Simulation summary

Compound & Space group & System & Functional & Result \\
\hline
Ti₄Ir₂Si₃Ge & Imma & - & PET-OMat-S (machine-learned potential) & formation energy -0.84 eV atom⁻¹ \\
Mn₂FeGa₃ & P4/mmm & with the lattice vectors of Mn₂FeAl₃ & GGA-PBEsol & total magnetic moment per atom 0.00 μ_B/atom \\
Co4In3Ge & P4/mmm & at 10 GPa & r²SCAN & total magnetic moment per atom 0.33 μ_B/atom \\
Cs5CoSeO2 & P4/mmm & - & HSE06 & maximum atom-resolved spin moment 1.915 Bohr magnetons \\